At the r2SCAN+rVV10 level, the band of the Si-H stretch of SiH bonded to three Si (one mode per cell) at the reacting site after the step GeH4(g) → GeH3* + H* (at an adatom and the nearest rest atom (bare Si and bare Si)) on clean Si(111)-2×2 with adatoms (1.5 nm² cell) (remark: the product may have lower forms) shows a harm. freq. of 2149 1/cm, a Morse estimate of the anharmonic vibrational wave number of 2069 1/cm and a vibrational wavenumber in the harmonic approximation with hydrogen exchanged for deuterium of 1545 1/cm. At the r2SCAN+rVV10 level, the band of the antisymmetric deformation of CH3 bonded to Si (16 modes per cell) on α-cristobalite SiO2(101) with 4.9 Si-CH3 per nm² (1.6 nm² cell) (remark: such values missed their lab check in r2SCAN+rVV10) shows a mean harmonic wavenumber weighted by IR intensity of 1431 1/cm and a vibrational wavenumber in the harmonic approximation with hydrogen exchanged for deuterium of 1033 1/cm. At the r2SCAN+rVV10 level, the band of the wag of NH2 bonded to two Si (one mode per cell) at the reacting site after the step N-MoCl4* + NH3 → N-MoCl3(NH2)* + HCl (earlier: MoCl5 binds at N-H and loses Cl as HCl; one surface proton had also moved) on β-Si3N4(0001) with 6.0 NH2 and 6.0 NH per nm² (1.5 nm² cell) (remark: such values missed their lab check in r2SCAN+rVV10; the product may have lower forms) shows a harm. freq. of 1256 1/cm and a vibrational wavenumber in the harmonic approximation with hydrogen exchanged for deuterium of 972 1/cm. At the ωB97X-D3(BJ) level, gaseous LuBr2 (name: lutetium dibromide) shows an ω_1 (harmonic, 3 modes in ascending order) of 34 1/cm, an ω_2 (harmonic, 3 modes in ascending order) of 224 1/cm and an ω_3 (harmonic, 3 modes in ascending order) of 259 1/cm. According to GGA-PBEsol, the band of the bend of OH bonded to three In (the higher in wavenumber of 2 such; 3 modes per cell) at the reacting site before the step O-H* + HfCl4 → O-HfCl3* + HCl on hydroxylated bixbyite-type In2O3(111) (3.4 bridging OH nm⁻²) (1.8 nm² cell) (remark: such values missed their lab check in r2SCAN+rVV10) has a mean harmonic wavenumber weighted by IR intensity of 636 1/cm. According to GGA-PBEsol, the band of the O-H stretch of weakly hydrogen-bonded OH bonded to Si (one mode per cell) at the reacting site after the step O-H* + SiMe3(NMe2) → O-SiMe3* + HNMe2 on 4H-SiC(0001) passivated with one OH group per surface silicon (1.0 nm² cell) (remark: an idealized termination; the product may have lower forms) has a harm. freq. of 3535 1/cm. At the PBEsol at r2SCAN's lattice level, the H_i–La_Zr pair in m-zirconia (charge -2, C1 symmetry, local vibrational mode: the 2nd highest of 3) shows a vibrational wavenumber in the harmonic approximation using a cell with 72 sites and a single k point of 1220 1/cm. According to PBEsol at r2SCAN's lattice, the O_i–C_Al pair in α-alumina (R-3c, #167) (charge +1, C1 symmetry, local vibrational mode: the 3rd highest of 4) (remark: its lab check passed, but had no case like this) has a harm. freq. of 1027 1/cm. At the PBEsol at r2SCAN's lattice level, Si on Ga's site next to interstitial H in zinc-blende GaAs (F-43m) (charge 0, C3v symmetry, local vibrational mode: the highest of 3, mainly a stretch of Si-H) shows a vibrational wavenumber in the harmonic approximation using a cell with 64 sites and a single k point of 1796 1/cm. At the RPBE at r2SCAN's lattice level, the point defect N_i in cubic carbon (C) (Fd-3m, #227) (charge +1, C2 but nearly C2v symmetry, local vibrational mode: the highest of 3, mainly a stretch of C-N) shows a harm. freq. of 1853 1/cm. At the r2SCAN+rVV10 level, the band of the scissor of SiH2 bonded to two Ge (2 modes per cell) at the reacting site before the step H* + H* → H2(g) (with both atoms from the first of two neighbouring top atoms that aren't dimerised (SiH-H and SiH-H); each site atom also has an outer H) on H-covered Ge(001)-2×1, with its top layer of Si (2.6 nm² cell) shows a mean harmonic wavenumber weighted by IR intensity of 909 1/cm and a vibrational wavenumber in the harmonic approximation with hydrogen exchanged for deuterium of 656 1/cm. According to HSE06 at r2SCAN's lattice, the H_i–N_O pair in sinoite (disilicon dinitride oxide) (charge 0, Cs symmetry, local vibrational mode: the highest of 2, mainly a stretch of N-H) has a harm. freq. of 3566 1/cm. According to ωB97X-D3(BJ), gaseous RhFCl⁺ (triplet, cation of: chlorofluororhodium) (remark: a ground state's spin is unsure) has an ω_1 (harmonic, 4 modes in ascending order) of 126 1/cm, an ω_2 (harmonic, 4 modes in ascending order) of 128 1/cm, an ω_3 (harmonic, 4 modes in ascending order) of 494 1/cm and an ω_4 (harmonic, 4 modes in ascending order) of 751 1/cm. According to HSE06 at r2SCAN's lattice, the H_i–V_O pair in hafnon (hafnium silicate) (charge -1, C1 symmetry, local vibrational mode: the highest of 2) has a harm. freq. of 1560 1/cm. According to GGA-PBEsol, the band of the wag of NH2 bonded to Al (mixed with the torsion of NH2 bonded to Al; 5 modes per cell) at the reacting site before the step N-H* + MoO2Cl2 → N-MoO2Cl* + HCl on NH2/H-terminated AlN(10-10) (one NH2 on each surface Al, one H on each surface N) (0.9 nm² cell) (remark: less sure, as it couples to atoms that were held) has a mean harmonic wavenumber weighted by IR intensity of 631 1/cm. According to r²SCAN, the V_P–N_P pair in ZB indium phosphide (charge +3, Cs symmetry, local vibrational mode: the highest of 3, mainly a stretch of In-N) has a harm. freq. of 502 1/cm, a vibrational wavenumber in the harmonic approximation using a cell with 64 sites and a single k point of 508 1/cm and a harmonic frequency ω with nitrogen-15 substituted for the defect's nitrogen-14 atom of 486 1/cm.